Simulation summary

Formula  Symmetry  System  Theory  Spin population summed over all As atoms [electrons]  Spin population summed over all Ga atoms [electrons]  Spin population summed over all H atoms [electrons]  Spin population summed over all N atoms [electrons]
zinc-blende GaAs  F$\bar{4}$3m, #216  nitrogen-hydrogen pair ($\mathrm{N_{As}}$–$\mathrm{H_{i}}$), 0 charge state, S = 1/2, near-C3v symmetry  hybrid DFT (HSE06)  0.26  0.47  0.20  0.07